Within r2SCAN, Li<sub>4</sub>Pr<sub>3</sub>Ge<sub>4</sub> (Immm, No. 71) is found to have an unscreened Drude plasma frequency ħω_p of 2.69 eV, a minimum Drude plasma frequency over polarization directions of 2.20 eV, a lowest plasmon energy ħω_pl of 13.93 eV, a solar absorptivity of the opaque material of 54 %, a luminous transmittance of a 10 nm thick film of 30 % and a width of the hyperbolic region of 0.00 eV.